Simulation summary

crystal	symmetry	system	theory	result
GaSiAsSe	#160	-	DFT-r2SCAN	heat of formation -0.39 eV atom⁻¹
Ac2Te3O12(010) surface	#15	-	DFT-r2SCAN	ionisation energy 7.05 eV
LaMn3Ti4O12	#204	-	DFT-r2SCAN	bulk modulus B_0 211 GPa
BaCuGeO	#139	-	r2SCAN+rVV10	cell volume per atom 18.5 Å³ per atom
Mo4NiGe3(001) surface	#140	treated as non-magnetic	DFT-r2SCAN	surface energy per unit area 1.97 J/m²
Pb4TiO6	Cc	-	DFT-HSE06	calculated minimum direct band gap 3.37 eV; calculated E_g (with SOC) 3.06 eV
YAlO3	#57	-	r2SCANh	calculated band gap 6.83 eV
BeGa2SiN4	#33	-	an optimally tuned hybrid with spin-orbit coupling	calculated band gap 5.58 eV